Calculated properties

Task: estimate the DFT-r2SCAN result for SrZnSi2O6 in R-3, No. 148 (remark: doubtful).
Answer: hole mass (harmonic mean over directions) 1.984 m_e